Calculated properties

HSE06 hybrid DFT predicts that a sheet of CuBr has an EA of 3.1 eV.
DFT (PBEsol) gives a sheet of WSSe (in-plane strain: +2%, biaxial) (remark: doubtful) an EA of 4.3 eV.
DFT (PBE) gives a sheet of In$_{2}$TeSe (remark: doubtful) an EA of 4.3 eV.
DFT (PBE) predicts that a sheet of MoTe2 has an EA of 3.8 eV.
DFT (PBEsol) predicts that a sheet of GeS has an EA of 3.3 eV.
HSE06 hybrid DFT gives a sheet of BiSbSeTe$_{2}$ (remark: doubtful) an EA of 4.5 eV.
HSE06 hybrid DFT predicts that a sheet of MoS$_{2}$ (in-plane strain: +0.5%, biaxial) has an EA of 4.1 eV.
revPBE gives a sheet of CoBr2 an EA of 5.5 eV.